Simulation summary

Crystal & System & Functional & Remark & Result \\
\hline
bare TiN(100) & methanesulfonic acid adsorbed, 1.16 nm² cell, gas at 10 Pa & transition-state theory on r2SCAN+rVV10 & not checked against measurements & base-10 logarithm of the equilibrium fractional coverage of the intact adsorbate at 250 °C, without reactions -4.2 \\
bare W(110) & tetrakis(dimethylamido)hafnium adsorbed on a full inhibitor layer of hexafluoroacetylacetone (enol) (bound by Hhfac → C5HO2F6* + ½ H2; 2.0 per nm²), less one molecule per cell,, 1.48 nm² cell, gas at 10 Pa & transition-state theory on r2SCAN+rVV10 & not checked against measurements; with estimated vibrations & base-10 logarithm of the equilibrium fractional coverage of the intact adsorbate at 250 °C, without reactions -5.0 \\
a-Si$_3$N$_4$ with 4.3 NH$_2$/nm² and 4.3 NH/nm² & tris(dimethylamino)silane adsorbed, 1.16 nm² cell, gas at 10 Pa & transition-state theory on rev-vdW-DF2//r2SCAN+rVV10 & not checked against measurements; one patch of a glass that a learned potential made; the reference surface relaxed to a lower form; the slab has a lower form & base-10 logarithm of the equilibrium fractional coverage of the intact adsorbate at 250 °C, without reactions -8.2 \\
amorphous Al2O3 with 7.2 OH per nm² & Mo(CO)6 adsorbed on a full inhibitor layer of trichloro(propyl)silane (bound by Si(nPr)Cl3 + H* → SiC3H7Cl2* + HCl; 2.7 per nm²), 1.11 nm² cell, gas at 10 Pa & transition-state theory on HSE06-D3(BJ)//r2SCAN+rVV10 & not checked against measurements; one patch of a glass that a learned potential made; the slab has a lower form; with estimated vibrations & base-10 logarithm of the equilibrium fractional coverage of the intact adsorbate at 250 °C, without reactions -5.8 \\
bare Ru(0001) & MoO2Cl2 adsorbed on a full inhibitor layer of aniline (bound by aniline → C6H6N* + ½ H2; 1.9 per nm²), less one molecule per cell,, 1.57 nm² cell, gas at 10 Pa & transition-state theory on optB88-vdW//r2SCAN+rVV10 & not checked against measurements; with estimated vibrations & base-10 logarithm of the equilibrium fractional coverage of the intact adsorbate at 400 °C, without reactions 0.0 \\
amorphous HfO2 with 6.7 OH per nm² & dichlorobis(cyclopentadienyl)hafnium adsorbed on a full inhibitor layer of butanethiol (bound by BuSH + OH* → C4H9S* + H2O; 3.3 per nm²), 1.19 nm² cell, gas at 10 Pa & transition-state theory on rev-vdW-DF2//r2SCAN+rVV10 & not checked against measurements; one patch of a glass that a learned potential made; with estimated vibrations & base-10 logarithm of the equilibrium fractional coverage of the intact adsorbate at 250 °C, without reactions -7.5 \\
bare Cu(111) & tetrakis(dimethylamido)hafnium adsorbed on a full inhibitor layer of CF3COOH (bound by CF3COOH → C2O2F3* + ½ H2; 6.1 per nm²), less one molecule per cell,, 1.48 nm² cell, gas at 10 Pa & transition-state theory on r2SCAN+rVV10 & not checked against measurements; with estimated vibrations & base-10 logarithm of the equilibrium fractional coverage of the intact adsorbate at 250 °C, without reactions -7.8 \\
amorphous SiO2 with 4.1 OH per nm² & Mo(CO)6 adsorbed on a full inhibitor layer of butanoic acid (bound by nPrCOOH + OH* → C4H7O2* + H2O; 3.4 per nm²), 1.45 nm² cell, gas at 10 Pa & transition-state theory on r2SCAN+rVV10 & not checked against measurements; one patch of a glass that a learned potential made; the slab has a lower form; with estimated vibrations & base-10 logarithm of the equilibrium fractional coverage of the intact adsorbate at 250 °C, without reactions -8.1 \\
bare Pt(111) & HfCl4 adsorbed on a full inhibitor layer of (dimethylamino)trimethylsilane (bound by SiMe3(NMe2) → SiC5H14N* + ½ H2; 1.8 per nm²), 1.67 nm² cell, gas at 10 Pa & transition-state theory on rev-vdW-DF2//r2SCAN+rVV10 & not checked against measurements; it binds more strongly between the inhibitors; rates may be too high at low temperature; with estimated vibrations & base-10 logarithm of the equilibrium fractional coverage of the intact adsorbate at 250 °C, without reactions -9.6 \\
bare Mo(110) & H2 adsorbed on a full inhibitor layer of chlorotrimethylsilane (bound by SiMe3Cl → SiC3H9* + Cl*; 2.0 per nm²), 1.54 nm² cell, gas at 10 Pa & transition-state theory on rev-vdW-DF2//r2SCAN+rVV10 & r2SCAN+rVV10 missed its lab check on layers' densities and losses & base-10 logarithm of the equilibrium fractional coverage of the intact adsorbate at 250 °C, without reactions -8.1 \\
OH-terminated a-WO$_3$ (4.1 OH/nm²) as a model for tungsten native oxide & bis(ethylcyclopentadienyl)ruthenium adsorbed on a full inhibitor layer of acetic acid (bound by AcOH + OH* → C2H3O2* + H2O; 3.4 per nm²), 1.46 nm² cell, gas at 10 Pa & transition-state theory on HSE06-D3(BJ)//r2SCAN+rVV10 & not checked against measurements; its electronic state is in doubt; may be too low, as electrons probably enter the slab's coarsely sampled conduction band; one patch of a glass that a learned potential made; with estimated vibrations & base-10 logarithm of the equilibrium fractional coverage of the intact adsorbate at 250 °C, without reactions -6.3 \\
amorphous TiO$_2$ with 4.1 OH per 100 Å² of surface & Hf(NO3)4 adsorbed, 1.46 nm² cell, gas at 10 Pa & transition-state theory on r2SCAN+rVV10 & not checked against measurements; one patch of a glass that a learned potential made & base-10 logarithm of the equilibrium fractional coverage of the intact adsorbate at 250 °C, without reactions -0.2 \\
Si(100)-(2×1) with two Cl per dimer, one on each dimer atom & Mo(CO)6 adsorbed, 1.18 nm² cell, gas at 10 Pa & transition-state theory on r2SCAN+rVV10 & not checked against measurements & base-10 logarithm of the equilibrium fractional coverage of the intact adsorbate at 250 °C, without reactions -10.1 \\